monoclinic thallium iron trichloride (TlFeCl3) (#12); r²SCAN+U+rVV10; highest spin moment in any atom-centred sphere 3.47 μB
monoclinic tantalum chromium zinc carbide (Ta2Cr4Zn3C3) (#15); DFT-r2SCAN; highest spin moment in any atom-centred sphere 1.35 μB; E(best non-AM order) − E(best AM order) -68 meV per magnetic atom
monoclinic sodium copper fluoride (Na2CuF6) (#14); DFT-r2SCAN; highest spin moment in any atom-centred sphere 0.54 μB; avg. spin splitting (VBM − 1 eV to VBM) 0.009 eV; average spin splitting within 1 eV above the conduction band minimum 0.001 eV; E(best non-AM order) − E(best AM order) 0.0 meV per magnetic atom
MgMnTe2 (R3m); r²SCAN+rVV10; highest spin moment in any atom-centred sphere 4.38 μB
orthorhombic cesium iron sulfide (Cs3FeS3) (#64); r²SCAN+rVV10; highest spin moment in any atom-centred sphere 3.49 μB; E(best non-AM order) − E(best AM order) -149 meV per magnetic atom
tetragonal Cr-Rh-Zn-Ga compound CrRh4ZnGa2 (#123); DFT-r2SCAN; highest spin moment in any atom-centred sphere 2.78 μB
tetragonal Mn-Pd-In compound MnPd9In2 (#123); DFT-r2SCAN; highest spin moment in any atom-centred sphere 4.12 μB
UCm2N4 (Pbam); DFT-r2SCAN; highest spin moment in any atom-centred sphere 6.34 μB; E(best non-AM order) − E(best AM order) -4.2 meV per magnetic atom
EuNi2P4 (Fddd); DFT-r2SCAN; highest spin moment in any atom-centred sphere 6.74 μB
tetragonal Mn-Pt-Cu compound MnPt2Cu (#139); DFT-r2SCAN; highest spin moment in any atom-centred sphere 3.97 μB
tetragonal V-Ni-Al compound VNi3Al2 (#123); DFT-r2SCAN; highest spin moment in any atom-centred sphere 1.29 μB
trigonal iron iridium chloride (FeIrCl6) (#163); r²SCAN+U+rVV10; highest spin moment in any atom-centred sphere 4.03 μB
tetragonal cerium ruthenium silicide (CeRuSi3) (#107); DFT-r2SCAN; highest spin moment in any atom-centred sphere 0.70 μB
tetragonal Gd-Ga compound GdGa6 (#125); DFT-r2SCAN; highest spin moment in any atom-centred sphere 7.12 μB
triclinic W-Mo-Mn compound W6Mo5Mn (#2); DFT-r2SCAN; highest spin moment in any atom-centred sphere 3.27 μB
orthorhombic rubidium nickel manganese selenide (Rb2NiMnSe4) (#70); r²SCAN+rVV10; highest spin moment in any atom-centred sphere 3.23 μB